Calculated properties

Formula, Case, Method, Remark, Result
junction of two bcc W(110) electrodes separated by Si at 3.5 atoms per nm², "stack order bottom → top, close-packed rows ∥", r2SCAN, an idealized interface, mean Bader charge of the interlayer's Si atoms -0.39 e; shortest Si-W distance 2.72 Å
fcc Rh(111) / ~10 Å melt-quenched Ti3SiN4 / fcc Rh(111) junction, "selected as lowest-energy of 3 small samples, stacking from the bottom, close-packed rows parallel, aligned leads", r2SCAN, a learned potential made the glass, mean Bader charge of the interlayer's Si atoms 2.49 e; mean Bader charge of the interlayer's N atoms -1.78 e; mean Bader charge of the interlayer's Ti atoms 1.87 e